Simulation summary

r²SCAN+rVV10 predicts that BaYSe2 [R3m] has a Fermi-level DOS projected onto Ba 5d orbitals (per eV per Ba atom) of 1.08, a Fermi-level DOS projected onto Y 4d orbitals (per eV per Y atom) of 0.96 and a Fermi-level DOS projected onto Se 4p orbitals (per eV per Se atom) of 0.059.

DFT (r2SCAN) gives Lu3TlC [Pm-3m] a Fermi-level DOS projected onto Lu 5d orbitals (per eV per Lu atom) of 0.076, a Fermi-level DOS projected onto Lu 4f orbitals (per eV per Lu atom) of 0.00, a Fermi-level DOS projected onto Tl 6s orbitals (per eV per Tl atom) of 0.001, a Fermi-level DOS projected onto Tl 6p orbitals (per eV per Tl atom) of 0.023 and a Fermi-level DOS projected onto C 2p orbitals (per eV per C atom) of 0.004.

DFT (r2SCAN) gives Ba$_2$PdPt$_3$Ga$_4$ [P-4m2] a Fermi-level DOS projected onto Ba 5d orbitals (per eV per Ba atom) of 0.48, a Fermi-level DOS projected onto Pd 4d orbitals (per eV per Pd atom) of 0.25, a Fermi-level DOS projected onto Pt 5d orbitals (per eV per Pt atom) of 0.31, a Fermi-level DOS projected onto Ga 4s orbitals (per eV per Ga atom) of 0.079 and a Fermi-level DOS projected onto Ga 4p orbitals (per eV per Ga atom) of 0.56.

DFT (r2SCAN) predicts that Mn$_2$Pd$_4$GaSn [R-3m] has a Fermi-level DOS projected onto Mn 3d orbitals (per eV per Mn atom) of 0.26, a Fermi-level DOS projected onto Pd 4d orbitals (per eV per Pd atom) of 0.20, a Fermi-level DOS projected onto Ga 4s orbitals (per eV per Ga atom) of 0.059, a Fermi-level DOS projected onto Ga 4p orbitals (per eV per Ga atom) of 0.44, a Fermi-level DOS projected onto Sn 5s orbitals (per eV per Sn atom) of 0.068 and a Fermi-level DOS projected onto Sn 5p orbitals (per eV per Sn atom) of 0.41.

r²SCAN+rVV10 gives Rb$_2$MnU$_2$Se$_6$ [C2/m] a Fermi-level DOS projected onto Mn 3d orbitals (per eV per Mn atom) of 0.010, a Fermi-level DOS projected onto U 6d orbitals (per eV per U atom) of 0.066, a Fermi-level DOS projected onto U 5f orbitals (per eV per U atom) of 1.04 and a Fermi-level DOS projected onto Se 4p orbitals (per eV per Se atom) of 0.050.

DFT (r2SCAN) predicts that Ag3Au [I4/mmm] has a Fermi-level DOS projected onto Ag 4d orbitals (per eV per Ag atom) of 0.040 and a Fermi-level DOS projected onto Au 5d orbitals (per eV per Au atom) of 0.061.

DFT (r2SCAN) gives Hf$_4$TiN$_4$ [I4/m] a Fermi-level DOS projected onto Hf 5d orbitals (per eV per Hf atom) of 0.44, a Fermi-level DOS projected onto Ti 3d orbitals (per eV per Ti atom) of 1.27 and a Fermi-level DOS projected onto N 2p orbitals (per eV per N atom) of 0.099.

DFT (r2SCAN) gives Co$_3$Pt$_7$ [C2/m] a Fermi-level DOS projected onto Co 3d orbitals (per eV per Co atom) of 0.96 and a Fermi-level DOS projected onto Pt 5d orbitals (per eV per Pt atom) of 0.67.

r²SCAN+U gives Ba$_3$FeO$_5$ [Fmmm] a Fermi-level DOS projected onto Ba 5d orbitals (per eV per Ba atom) of 0.033, a Fermi-level DOS projected onto Fe 3d orbitals (per eV per Fe atom) of 0.41 and a Fermi-level DOS projected onto O 2p orbitals (per eV per O atom) of 0.37.

DFT (r2SCAN) predicts that FeNi$_2$Ir$_3$ [C2/m] has a Fermi-level DOS projected onto Fe 3d orbitals (per eV per Fe atom) of 0.59, a Fermi-level DOS projected onto Ni 3d orbitals (per eV per Ni atom) of 0.98 and a Fermi-level DOS projected onto Ir 5d orbitals (per eV per Ir atom) of 0.85.

DFT (r2SCAN) predicts that Hf2RhAs [P21/m] has a Fermi-level DOS projected onto Hf 5d orbitals (per eV per Hf atom) of 0.80, a Fermi-level DOS projected onto Rh 4d orbitals (per eV per Rh atom) of 0.28, a Fermi-level DOS projected onto As 4s orbitals (per eV per As atom) of 0.014 and a Fermi-level DOS projected onto As 4p orbitals (per eV per As atom) of 0.13.

DFT (r2SCAN) predicts that Sr$_2$PdAu$_3$ [Pmm2] has a Fermi-level DOS projected onto Sr 4d orbitals (per eV per Sr atom) of 0.35, a Fermi-level DOS projected onto Pd 4d orbitals (per eV per Pd atom) of 0.23 and a Fermi-level DOS projected onto Au 5d orbitals (per eV per Au atom) of 0.067.

DFT (r2SCAN) gives Zr5Te4 [I4/m] a Fermi-level DOS projected onto Zr 4d orbitals (per eV per Zr atom) of 0.96, a Fermi-level DOS projected onto Te 5s orbitals (per eV per Te atom) of 0.007 and a Fermi-level DOS projected onto Te 5p orbitals (per eV per Te atom) of 0.11.

DFT (r2SCAN) predicts that CrCo$_2$Zn$_2$ [I4/mmm] has a Fermi-level DOS projected onto Cr 3d orbitals (per eV per Cr atom) of 0.84, a Fermi-level DOS projected onto Co 3d orbitals (per eV per Co atom) of 0.38 and a Fermi-level DOS projected onto Zn 3d orbitals (per eV per Zn atom) of 0.010.

DFT (r2SCAN) gives LaCo$_2$Si$_2$ [P4/nmm] a Fermi-level DOS projected onto La 5d orbitals (per eV per La atom) of 0.64, a Fermi-level DOS projected onto La 4f orbitals (per eV per La atom) of 0.091, a Fermi-level DOS projected onto Co 3d orbitals (per eV per Co atom) of 0.86 and a Fermi-level DOS projected onto Si 3p orbitals (per eV per Si atom) of 0.34.

DFT (r2SCAN) gives Hf$_4$ON [I4$_1$md] a Fermi-level DOS projected onto Hf 5d orbitals (per eV per Hf atom) of 0.46, a Fermi-level DOS projected onto O 2p orbitals (per eV per O atom) of 0.095 and a Fermi-level DOS projected onto N 2p orbitals (per eV per N atom) of 0.12.